First-principles data

Q: What does ensemble Monte Carlo (on r²SCAN's valleys corrected by HSE06) give for digallium pentatelluride (No. 87) (remark: with couplings borrowed from higher states)?
A: The drop in electron drift velocity from its peak to its value at twice the peak field is 16 %, the peak drift velocity vp of electrons is 0.59 10⁷ cm/s, the applied field needed to bring electrons to 90% of their highest drift velocity is 20 kV/cm, the longitudinal electron mobility (∥ E, Monte Carlo) is 370 cm²/Vs, the average carrier energy for electrons under a 20 kV/cm applied field is 0.076 eV and the mean electron velocity over the first 50 nm of travel (E = 20 kV/cm) is 0.52 10⁷ cm/s.

Task: estimate the ensemble Monte Carlo (on r²SCAN's valleys corrected by HSE06) result for Zn2SiO4 (I-42d).
Answer: drop in electron drift velocity from its peak to its value at twice the peak field 30 %, peak drift velocity vp of electrons 2.33 10⁷ cm/s, applied field needed to bring electrons to 90% of their highest drift velocity 490 kV/cm, longitudinal electron mobility (∥ E, Monte Carlo) 86 cm²/Vs, field E_peak of maximum electron drift velocity 630 kV/cm and average carrier energy for electrons under a 300 kV/cm applied field 0.096 eV

Q: What does ensemble Monte Carlo (on r²SCAN's valleys corrected by HSE06) give for Ag2HgSiS4 (No. 121)?
A: The drop in electron drift velocity from its peak to its value at twice the peak field is 17 %, the peak drift velocity vp of electrons is 1.50 10⁷ cm/s, the applied field needed to bring electrons to 90% of their highest drift velocity is 50 kV/cm, the longitudinal electron mobility (∥ E, Monte Carlo) is 310 cm²/Vs, the average carrier energy for electrons under a 100 kV/cm applied field is 0.444 eV and the mean electron velocity over the first 50 nm of travel (E = 100 kV/cm) is 1.99 10⁷ cm/s.

Task: estimate the ensemble Monte Carlo (on r²SCAN's valleys corrected by HSE06) result for LaAgZnAs2 (No. 156) (remark: with imaginary phonons left out, with the atoms held under strain).
Answer: drop in electron drift velocity from its peak to its value at twice the peak field 14 %, peak drift velocity vp of electrons 0.42 10⁷ cm/s, applied field needed to bring electrons to 90% of their highest drift velocity 72 kV/cm, longitudinal electron mobility (∥ E, Monte Carlo) 72 cm²/Vs, average carrier energy for electrons under a 100 kV/cm applied field 0.138 eV and mean electron velocity over the first 50 nm of travel (E = 100 kV/cm) 0.46 10⁷ cm/s

Task: estimate the ensemble Monte Carlo (on r²SCAN's valleys corrected by HSE06) result for Cd2GeS4 (No. 121).
Answer: drop in electron drift velocity from its peak to its value at twice the peak field 33 %, peak drift velocity vp of electrons 1.51 10⁷ cm/s, applied field needed to bring electrons to 90% of their highest drift velocity 71 kV/cm, longitudinal electron mobility (∥ E, Monte Carlo) 230 cm²/Vs, field E_peak of maximum electron drift velocity 93 kV/cm and average carrier energy for electrons under a 20 kV/cm applied field 0.045 eV

Q: What does ensemble Monte Carlo (on r²SCAN's valleys corrected by HSE06) give for Ag2BeGeS4 (No. 82)?
A: The drop in electron drift velocity from its peak to its value at twice the peak field is 19 %, the peak drift velocity vp of electrons is 1.34 10⁷ cm/s, the applied field needed to bring electrons to 90% of their highest drift velocity is 43 kV/cm, the longitudinal electron mobility (∥ E, Monte Carlo) is 480 cm²/Vs, the average carrier energy for electrons under a 20 kV/cm applied field is 0.052 eV and the mean electron velocity over the first 50 nm of travel (E = 20 kV/cm) is 0.64 10⁷ cm/s.

Task: estimate the ensemble Monte Carlo (on r²SCAN's valleys corrected by HSE06) result for defect chalcopyrite zinc gallium telluride.
Answer: drop in electron drift velocity from its peak to its value at twice the peak field 14 %, peak drift velocity vp of electrons 0.52 10⁷ cm/s, applied field needed to bring electrons to 90% of their highest drift velocity 43 kV/cm, longitudinal electron mobility (∥ E, Monte Carlo) 180 cm²/Vs, average carrier energy for electrons under a 100 kV/cm applied field 0.240 eV and mean electron velocity over the first 50 nm of travel (E = 100 kV/cm) 0.67 10⁷ cm/s

Q: What does ensemble Monte Carlo (on r²SCAN's valleys corrected by HSE06) give for GeSiSe3 (No. 12)?
A: The drop in electron drift velocity from its peak to its value at twice the peak field is 20 %, the peak drift velocity vp of electrons is 1.42 10⁷ cm/s, the applied field needed to bring electrons to 90% of their highest drift velocity is 60 kV/cm, the longitudinal electron mobility (∥ E, Monte Carlo) is 330 cm²/Vs, the field E_peak of maximum electron drift velocity is 89 kV/cm and the average carrier energy for electrons under a 20 kV/cm applied field is 0.047 eV.

Q: What does ensemble Monte Carlo (on r²SCAN's valleys corrected by HSE06) give for CaCdSe2 (No. 115)?
A: The drop in electron drift velocity from its peak to its value at twice the peak field is 30 %, the peak drift velocity vp of electrons is 1.40 10⁷ cm/s, the applied field needed to bring electrons to 90% of their highest drift velocity is 53 kV/cm, the longitudinal electron mobility (∥ E, Monte Carlo) is 260 cm²/Vs, the field E_peak of maximum electron drift velocity is 67 kV/cm and the average carrier energy for electrons under a 100 kV/cm applied field is 0.818 eV.

Task: estimate the ensemble Monte Carlo (on r²SCAN's valleys corrected by HSE06) result for Zn3TeSe2 (No. 9).
Answer: drop in electron drift velocity from its peak to its value at twice the peak field 34 %, peak drift velocity vp of electrons 1.66 10⁷ cm/s, applied field needed to bring electrons to 90% of their highest drift velocity 18 kV/cm, longitudinal electron mobility (∥ E, Monte Carlo) 1000 cm²/Vs, field E_peak of maximum electron drift velocity 23 kV/cm and average carrier energy for electrons under a 100 kV/cm applied field 1.081 eV

Task: estimate the ensemble Monte Carlo (on r²SCAN's valleys corrected by HSE06) result for CuHg2AlS4 (No. 82).
Answer: drop in electron drift velocity from its peak to its value at twice the peak field 27 %, peak drift velocity vp of electrons 1.73 10⁷ cm/s, applied field needed to bring electrons to 90% of their highest drift velocity 32 kV/cm, longitudinal electron mobility (∥ E, Monte Carlo) 560 cm²/Vs, field E_peak of maximum electron drift velocity 44 kV/cm and average carrier energy for electrons under a 100 kV/cm applied field 0.842 eV

Task: estimate the ensemble Monte Carlo (on r²SCAN's valleys corrected by HSE06) result for CsCuMgS2 (No. 67) (remark: with imaginary phonons left out).
Answer: drop in electron drift velocity from its peak to its value at twice the peak field 23 %, peak drift velocity vp of electrons 0.96 10⁷ cm/s, applied field needed to bring electrons to 90% of their highest drift velocity 170 kV/cm, longitudinal electron mobility (∥ E, Monte Carlo) 52 cm²/Vs, field E_peak of maximum electron drift velocity 220 kV/cm and average carrier energy for electrons under a 100 kV/cm applied field 0.064 eV

Task: estimate the ensemble Monte Carlo (on r²SCAN's valleys corrected by HSE06) result for chalcopyrite MgSnP2.
Answer: drop in electron drift velocity from its peak to its value at twice the peak field 29 %, peak drift velocity vp of electrons 1.40 10⁷ cm/s, applied field needed to bring electrons to 90% of their highest drift velocity 15 kV/cm, longitudinal electron mobility (∥ E, Monte Carlo) 1400 cm²/Vs, field E_peak of maximum electron drift velocity 22 kV/cm and average carrier energy for electrons under a 100 kV/cm applied field 0.323 eV

Q: What does ensemble Monte Carlo (on r²SCAN's valleys corrected by HSE06) give for Ag2InGaO4 (No. 12)?
A: The drop in electron drift velocity from its peak to its value at twice the peak field is 33 %, the peak drift velocity vp of electrons is 2.36 10⁷ cm/s, the applied field needed to bring electrons to 90% of their highest drift velocity is 150 kV/cm, the longitudinal electron mobility (∥ E, Monte Carlo) is 430 cm²/Vs, the field E_peak of maximum electron drift velocity is 190 kV/cm and the average carrier energy for electrons under a 300 kV/cm applied field is 1.418 eV.

Q: What does ensemble Monte Carlo (on r²SCAN's valleys corrected by HSE06) give for CaZn2N2 (No. 164)?
A: The drop in electron drift velocity from its peak to its value at twice the peak field is 42 %, the peak drift velocity vp of electrons is 2.66 10⁷ cm/s, the applied field needed to bring electrons to 90% of their highest drift velocity is 110 kV/cm, the longitudinal electron mobility (∥ E, Monte Carlo) is 770 cm²/Vs, the field E_peak of maximum electron drift velocity is 150 kV/cm and the average carrier energy for electrons under a 100 kV/cm applied field is 0.140 eV.

Q: What does ensemble Monte Carlo (on r²SCAN's valleys corrected by HSE06) give for Zn2SiTe4 (No. 121)?
A: The drop in electron drift velocity from its peak to its value at twice the peak field is 17 %, the peak drift velocity vp of electrons is 0.51 10⁷ cm/s, the applied field needed to bring electrons to 90% of their highest drift velocity is 55 kV/cm, the longitudinal electron mobility (∥ E, Monte Carlo) is 120 cm²/Vs, the average carrier energy for electrons under a 100 kV/cm applied field is 0.153 eV and the mean electron velocity over the first 50 nm of travel (E = 100 kV/cm) is 0.59 10⁷ cm/s.